First-principles data

Mo2Ti2C3 (R-3m); mBEEF; electronic density of states near the Fermi level (within about 0.4 eV) 0.319 states/eV per atom
RuCo4In2Ga (I4mm); BEEF-vdW; electronic density of states near the Fermi level (within about 0.4 eV) 0.842 states/eV per atom; spin polarisation near the Fermi level -20.48 %; largest atomic spin magnetic moment 1.391 μB
AlCu2Ag2 (P3m1), neutral V_Ag (next to 6 Ag and 6 Cu), 40-atom cell; SCAN+rVV10; electronic density of states near the Fermi level (within about 0.4 eV) 0.273 states/eV per atom
V2TaMoS8 (P-6m2), Sb substituting for S (site 4 of 4), 1 in 24; r2SCAN+D3(BJ); electronic density of states near the Fermi level (within about 0.4 eV) 0.324 states/eV per atom; spin polarisation near the Fermi level -35.09 %; total spin moment m_s of the cell 5.13 μB; largest atomic spin magnetic moment 0.950 μB
Y3MgSr3S8 (R-3m); r2SCAN meta-GGA; electronic density of states near the Fermi level (within about 0.4 eV) 0.194 states/eV per atom
Sn4Pt3La2Mg (P-4m2), neutral V_La, 30-atom cell; DFT (PBEsol); electronic density of states near the Fermi level (within about 0.4 eV) 0.485 states/eV per atom
In6AlP3As4 (Cm), neutral Al-on-As antisite (site 3 of 4), 42-atom cell; r2SCAN meta-GGA; electronic density of states near the Fermi level (within about 0.4 eV) 0.387 states/eV per atom
ordered Ta0.5Nb0.5C (P-6m2); DFT-LDA (remark: doubtful); electronic density of states near the Fermi level (within about 0.4 eV) 0.393 states/eV per atom
Sn5InNi3 (P6/mmm); HSE06 hybrid DFT; electronic density of states near the Fermi level (within about 0.4 eV) 0.443 states/eV per atom
TaRuCoZn (F-43m), Pt substituting for Ru, 1 in 8; HSE06 hybrid DFT; electronic density of states near the Fermi level (within about 0.4 eV) 0.283 states/eV per atom
AuPd14Sc (P4/mmm), neutral V_Pd (site 3 of 5), 32-atom cell; BEEF-vdW; electronic density of states near the Fermi level (within about 0.4 eV) 1.352 states/eV per atom
SbS (Cm); rev-vdW-DF2 (remark: doubtful); electronic density of states near the Fermi level (within about 0.4 eV) 0.149 states/eV per atom
Al12Re (Im-3), In_Al, 2.08% In; HSE06 hybrid DFT; electronic density of states near the Fermi level (within about 0.4 eV) 0.215 states/eV per atom
IrNb3 (Pm-3n), Al_Ir, 1 in 8; HSE06 hybrid DFT; electronic density of states near the Fermi level (within about 0.4 eV) 0.525 states/eV per atom
1T-VSe2 (P-3m1); DFT-LDA; electronic density of states near the Fermi level (within about 0.4 eV) 0.737 states/eV per atom; spin polarisation near the Fermi level 11.56 %; largest atomic spin magnetic moment 0.562 μB
RuMg3 (I4/mmm), neutral V_Ru, 32-atom cell; r2SCAN meta-GGA; electronic density of states near the Fermi level (within about 0.4 eV) 0.508 states/eV per atom
IrCoF6 (R-3), neutral V_F, 32-atom cell; DFT (PBEsol); electronic density of states near the Fermi level (within about 0.4 eV) 0.776 states/eV per atom; spin polarisation near the Fermi level -54.97 %; total spin moment m_s of the cell 14.99 μB; largest atomic spin magnetic moment 2.738 μB
B20 NiSi (P213), Pb substituting for Ni, 25% Pb; LAK; electronic density of states near the Fermi level (within about 0.4 eV) 0.482 states/eV per atom
IrCo2Ni2Al5 (P4mm), neutral Co-on-Ir antisite, 40-atom cell; DFT (PBEsol); electronic density of states near the Fermi level (within about 0.4 eV) 0.453 states/eV per atom; spin polarisation near the Fermi level 9.32 %; total spin moment m_s of the cell 4.305 μB; largest atomic spin magnetic moment 0.536 μB
Rh2Ti2Y (I4/mmm), neutral H_i, 25-atom cell; r2SCAN+D3(BJ)+SOC; electronic density of states near the Fermi level (within about 0.4 eV) 0.830 states/eV per atom
WTa2TiN4 (P3m1); r2SCAN meta-GGA; electronic density of states near the Fermi level (within about 0.4 eV) 0.240 states/eV per atom
Zr3C2S (P63/mmc), Si substituting for C, 1 in 16; r2SCAN+SOC; electronic density of states near the Fermi level (within about 0.4 eV) 0.217 states/eV per atom
Sr4Se3 (C2/m); vdW-DF-cx; electronic density of states near the Fermi level (within about 0.4 eV) 0.275 states/eV per atom
NiCoCaSi2 (I-4m2), neutral V_Ca, 25-atom cell; r2SCAN meta-GGA; electronic density of states near the Fermi level (within about 0.4 eV) 0.608 states/eV per atom